First-principles data

| compound | symmetry | case | method | remark | relative energy vs. the R3 ordering with 100% heteroatomic pairs [meV per atom] |
|---|---|---|---|---|---|
| rhombohedral Ta2LiNaO6 | R3, No. 146 | ordering with R3 symmetry, 50% of pairs unlike | SevenNet-l3i5+D3(BJ) (machine-learned potential) | - | 137.9 |
| rhombohedral BiSc2LiO6 | R3, No. 146 | ordering with R3 symmetry, 25% of pairs unlike | GGA-PBEsol | - | -15.19 |
| Na2ScInCl6 | R3 | R3 order with 38% unlike pairs | GGA-PBEsol | - | 4.149 |
| rhombohedral VTi2ScO6 | R3, No. 146 | ordering with R3 symmetry, 88% of pairs unlike | mBEEF | doubtful: it includes the strain energy of another functional's geometry | 5.437 |
| rhombohedral In2YKCl6 | R3, No. 146 | ordering with R3 symmetry, 60% of pairs unlike | HSE06 hybrid DFT | doubtful: a label or description may not fit the structure that was computed | 6.042 |
| rhombohedral AgMg2O6I | R3, No. 146 | ordering with R3 symmetry, 62% of pairs unlike | vdW-DF-cx | doubtful: it includes the strain energy of another functional's geometry | 40.42 |
| rhombohedral ZnSnGe2O6 | R3, No. 146 | ordering with R3 symmetry, 29% of pairs unlike | GGA-PBEsol | - | -23.68 |
| rhombohedral HgMgNa2F6 | R3, No. 146 | ordering with R3 symmetry, 77% of pairs unlike | B3LYP | doubtful: it includes the strain energy of another functional's geometry | 0.601 |
| rhombohedral NbLu2NaO6 | R3, No. 146 | ordering with R3 symmetry, 75% of pairs unlike | HSE06 hybrid DFT | - | -9.631 |
| rhombohedral TlScK2Cl6 | R3, No. 146 | ordering with R3 symmetry, 20% of pairs unlike | GGA-PBEsol | - | -0.457 |
| rhombohedral AlCr2YO6 | R3, No. 146 | ordering with R3 symmetry, 62% of pairs unlike | TM | not the ground state; doubtful: it includes the strain energy of another functional's geometry | -0.723 |
| rhombohedral ZrPbAl2O6 | R3, No. 146 | ordering with R3 symmetry, 23% of pairs unlike | GGA-PBEsol | - | 66.07 |
| Mg2RuFeO6 | R3 | R3 order with 54% unlike pairs | PET-OMat-S (machine-learned potential) | - | -4.704 |
| rhombohedral SnMgSi2O6 | R-3, No. 148 | ordering with R3 symmetry, 75% of pairs unlike | r2SCAN+rVV10 | - | 20.50 |
| rhombohedral YMg2AsO6 | R3, No. 146 | ordering with R3 symmetry, 46% of pairs unlike | AM05 | doubtful: it includes the strain energy of another functional's geometry | -24.59 |
| KScIn2Br6 | R3 | R3 order with 60% unlike pairs | HSE06 hybrid DFT | doubtful: a label or description may not fit the structure that was computed | 1.315 |
| rhombohedral TaBi2NaO6 | R3, No. 146 | ordering with R3 symmetry, 46% of pairs unlike | HSEsol | doubtful: it includes the strain energy of another functional's geometry | 42.44 |
| rhombohedral VCr2CdO6 | R3, No. 146 | ordering with R3 symmetry, 38% of pairs unlike | PET-OMat-S (machine-learned potential) | - | 4.471 |
| rhombohedral Cr2MnGeS6 | R3, No. 146 | ordering with R3 symmetry, 25% of pairs unlike | PET-OMat-S (machine-learned potential) | - | -2.470 |
| KScBi2O6 | R3 | R3 order with 25% unlike pairs | r2SCAN meta-GGA | - | -39.92 |